Computed values

Sc3Ru2Zn [P-3m1] was studied in DFT (r2SCAN), where its mean interband ε″ (800–2500 nm) equals 44.
As1 B1 Ca3 O3 [P6_3/mmc] was studied in DFT (r2SCAN), where its ab-plane effective electron mass equals 0.39 m_e and its effective electron mass in the c direction equals 0.95 m_e.